First-principles data

Task: estimate the r2SCAN + spin-orbit coupling result for holes in scheelite-type ScVO4 (I41/a).
Answer: S (300 K, doping 1e+18 cm⁻³) 734 uV/K, S (300 K, doping 1e+19 cm⁻³) 536 uV/K, S (300 K, doping 1e+20 cm⁻³) 339 uV/K and S (300 K, doping 1e+21 cm⁻³) 153 uV/K